{"compound": "Ba3Y2O6", "space_group": "R-3c", "method": "r2SCAN", "shear modulus [GPa]": 41, "Young's modulus E [GPa]": 105}
{"compound": "ZnIn2SiP4", "space_group": "Pc", "method": "r²SCAN+rVV10", "shear modulus [GPa]": 43, "Young's modulus E [GPa]": 110}
{"compound": "BaLa2NiO5", "space_group": "P-421m", "method": "r²SCAN+U+rVV10", "shear modulus [GPa]": 42, "Young's modulus E [GPa]": 112}
{"compound": "AgCuGaAlS4", "space_group": "P2221", "method": "r²SCAN+rVV10", "shear modulus [GPa]": 27, "Young's modulus E [GPa]": 72}
{"compound": "ZrNiAs", "space_group": "Pnma", "method": "PBEsol", "shear modulus [GPa]": 80, "Young's modulus E [GPa]": 209}
{"compound": "AcGaO3", "space_group": "Pm-3m", "method": "r2SCAN", "shear modulus [GPa]": 113, "Young's modulus E [GPa]": 283}
{"compound": "zinc-blende cadmium oxide", "method": "r²SCAN+rVV10", "shear modulus [GPa]": 13, "Young's modulus E [GPa]": 38}
{"compound": "YPd3S4", "space_group": "Pm-3n", "method": "r2SCAN", "shear modulus [GPa]": 28, "Young's modulus E [GPa]": 78}
{"compound": "Zr8C7", "space_group": "Fm-3m", "method": "r2SCAN", "shear modulus [GPa]": 153, "Young's modulus E [GPa]": 369}
{"compound": "ordered In0.5Ga0.5Te0.5Se0.5", "space_group": "P63mc", "method": "r²SCAN+rVV10", "shear modulus [GPa]": 17, "Young's modulus E [GPa]": 41}
{"compound": "KSc3S5", "space_group": "Pnma", "method": "r²SCAN+rVV10", "shear modulus [GPa]": 27, "Young's modulus E [GPa]": 67}
{"compound": "ordered MgSn0.5Si0.5P2", "space_group": "P1", "method": "r²SCAN+rVV10", "shear modulus [GPa]": 32, "Young's modulus E [GPa]": 84}
{"compound": "Mg5RhPd5Pb", "space_group": "Pmmm", "method": "r2SCAN", "shear modulus [GPa]": 26, "Young's modulus E [GPa]": 72}
{"compound": "YScMg6", "space_group": "P-43m", "method": "r2SCAN", "shear modulus [GPa]": 19, "Young's modulus E [GPa]": 50}
{"compound": "Sc2Nb2AlC2Br", "space_group": "P63/mmc", "method": "r2SCAN", "shear modulus [GPa]": 87, "Young's modulus E [GPa]": 214}
{"compound": "AgCu3O4", "space_group": "P-6m2", "method": "r2SCAN", "shear modulus [GPa]": 45, "Young's modulus E [GPa]": 122}
{"compound": "V2W4O17", "space_group": "P1", "method": "r2SCAN", "shear modulus [GPa]": 34, "Young's modulus E [GPa]": 84}
{"compound": "Sc3Co", "space_group": "Pnma", "method": "r2SCAN", "shear modulus [GPa]": 23, "Young's modulus E [GPa]": 62}
{"compound": "RbTaN2", "space_group": "Pna21", "method": "r2SCAN", "shear modulus [GPa]": 28, "Young's modulus E [GPa]": 71}
{"compound": "CuF2 (copper(II) fluoride)", "space_group": "Pnnm", "method": "r²SCAN+rVV10", "shear modulus [GPa]": 24, "Young's modulus E [GPa]": 64}
{"compound": "K2Cu4O(SO4)4", "space_group": "P-421c", "method": "r²SCAN+U", "shear modulus [GPa]": 22, "Young's modulus E [GPa]": 53}
{"compound": "MgZn2-type ErRe2", "method": "r2SCAN", "shear modulus [GPa]": 59, "Young's modulus E [GPa]": 164}
{"compound": "In6MoO12", "space_group": "R-3", "method": "r2SCAN", "shear modulus [GPa]": 68, "Young's modulus E [GPa]": 179}
{"compound": "Cs2Mg5B4N8", "space_group": "C2/c", "method": "r2SCAN", "shear modulus [GPa]": 18, "Young's modulus E [GPa]": 48}